Computed values

Crystal & Space group & Functional & Result \\
\hline
Ga$_3$AlPd$_4$Y$_2$ & Amm2 & r2SCAN meta-GGA & near-Fermi-level density of states (DOS, window half-width ≈ 0.2 eV) 0.623 states/eV per atom \\
NiCo$_3$Ta$_2$ & R$\bar{3}$m & PBEsol+SOC & near-Fermi-level density of states (DOS, window half-width ≈ 0.4 eV) 1.364 states/eV per atom \\